Calculated properties

| Formula | Space group | System | observed | Functional | Computed VBM–CBM gap [eV] |
|---|---|---|---|---|---|
| wadsleyite (magnesium orthosilicate) | - | - | Mg2SiO4 (forsterite, Pnma): band gap = 8.7 eV (300 K, normal-incidence specular reflectance) | r²SCAN+D3(BJ) | 5.67 |
| Ga2Al3P3Sb2 | Imm2 | - | - | LDA | 0.78 |
| ordered MgSe1.5S0.5 | No. 6 | - | - | HSE06 | 1.02 |
| ordered Sn0.5Ge0.5 | No. 12 | at 8 GPa | - | PBEsol | 0.00 |